Calculated properties

At the HSE06-D3(BJ)//r²SCAN+rVV10 level, the etch step (*N)SiF3 + CH3F(g) → *N(CH3) + SiF4(g) (CH3F breaking the last Si-N back bond; once the site has reacted with 2 HF) on amorphous Si3N4 with 4.3 F and 4.3 NH per nm² (at the Si that starts bonded to F at 1.57, F at 1.58, F at 1.58 and N at 1.67 Å, whose 1.67 Å bond breaks, 1.16 nm² cell) (remark: one patch of a glass that a learned potential made; one site of one small amorphous model; the surface is metastable, as it has a lower form) shows a theoretical gap of the thin slab with its surface states (before the step) of 5.08 eV, a highest occupied level of the slab (before the step, relative to vacuum) of -6.86 eV, a lowest unoccupied level of the slab (before the step, relative to vacuum) of -1.79 eV and a theoretical gap of the thin slab with its surface states (at the transition state) of 1.78 eV. According to r²SCAN+rVV10, the reaction O-SiH2I* + OH → O-SiHI* + H2O (hydrogen abstraction by a radical; following O-H* + SiH2I2 → O-SiH2I* + HI; the grafted Si is bonded to one O of the surface) on (101) face of α-cristobalite (SiO₂) bearing 4.9 single silanols (≡Si–OH) per square nanometre (lateral cell size 1.63 nm²) (remark: the saddle may be that of another motion) has a theoretical gap of the thin slab with its surface states (at the transition state) of 0.82 eV. At the HSE06-D3(BJ)//r²SCAN+rVV10 level, the etch step (*Ge)(*GeF)(*Si)SiF + H(g) → (*Ge)(*GeF)SiHF + *Si• (H• breaking the Si-Si back bond) on Si₀.₅Ge₀.₅(100)(2×1) with two F per dimer (one on each atom) (at a site with one Si that starts bonded to F at 1.59, Si at 2.35, Ge at 2.39 and Ge at 2.47 Å, whose 2.35 Å bond breaks, 1.22 nm² cell) (remark: its k-points omit Γ, so the gap may be too wide; one random arrangement of the alloy) shows a theoretical gap of the thin slab with its surface states (before the step) of 1.82 eV, a highest occupied level of the slab (before the step, relative to vacuum) of -7.38 eV, a lowest unoccupied level of the slab (before the step, relative to vacuum) of -5.55 eV and a theoretical gap of the thin slab with its surface states (with the products adsorbed) of 1.03 eV. According to HSE06-D3(BJ)//r²SCAN+rVV10, the etch step (*Ge)2GeBr2 → the surface without it + GeBr2(g) (GeBr2 leaving; once the site has reacted with 1 HBr) on slab of Ge(111) whose top-layer atoms are each capped with one Br (1.25 nm² slab model) (remark: includes the strain of a crowded layer; its k-points omit Γ, so the gap may be too wide) has a theoretical gap of the thin slab with its surface states (before the step) of 1.69 eV, a highest occupied level of the slab (before the step, relative to vacuum) of -6.08 eV, a lowest unoccupied level of the slab (before the step, relative to vacuum) of -4.39 eV and a theoretical gap of the thin slab with its surface states (at the transition state) of 0.51 eV. According to HSE06-D3(BJ)//r²SCAN+rVV10, the etch step (*Si)Si(OH)3 + H2O(g) + H2O(g) → *SiH + H2O(g) + Si(OH)4(g) (H2O breaking the last Si-Si back bond, with a second H2O as the proton's relay; once the site has reacted with 2 H2O) on slab of Si(110) whose top-layer atoms are each capped with one H (1.25 nm² slab model) (remark: its k-points omit Γ, so the gap may be too wide) has a theoretical gap of the thin slab with its surface states (before the step) of 2.50 eV, a highest occupied level of the slab (before the step, relative to vacuum) of -5.47 eV and a lowest unoccupied level of the slab (before the step, relative to vacuum) of -2.96 eV.